DFT results

C12H8CuN5S2 in P-1 | r2SCAN+rVV10 | effective hole mass along a direction 9° from the a axis: 4.9 mₑ | effective hole mass 13° away from the [1−11] direction: 11 mₑ
Cs3AcV2S8 in P-3m1 | r2SCAN+rVV10 | mh (∥ ab): 1.8 mₑ | hole eff. mass (c direction): 2.3 mₑ
Li2YInBr6 in R3 | r2SCAN+rVV10 | mh (∥ ab): 3.9 mₑ | hole eff. mass (c direction): 2.6 mₑ
BaSr3Sn2 in Pmc21 | r²SCAN | a-axis hole mass mh,a: 0.17 mₑ | hole eff. mass (c direction): 0.88 mₑ | hole eff. mass (b direction): 2.8 mₑ
Pt2SnSe6 in C2/m | r2SCAN+rVV10 | effective hole mass along a direction 6° from the a axis: 0.27 mₑ | hole eff. mass (b direction): 1.6 mₑ | hole effective mass at 6° from the normal to the ab plane: 1.8 mₑ
DyNbO4 in I41/a | r²SCAN | mh (∥ ab): 2.4 mₑ | hole eff. mass (c direction): 4.1 mₑ
NpP2BrO8 in P-1 | r²SCAN | effective hole mass along a direction 17° from the a axis: 4.6 mₑ | effective hole mass 3° away from the [011] direction: 6.9 mₑ
K2Be2Si3O9 in P21/c | r²SCAN | hole eff. mass (b direction): 9.0 mₑ | effective hole mass 8° away from the [10−1] direction: 12 mₑ | effective hole mass 2° away from the [101] direction: 16 mₑ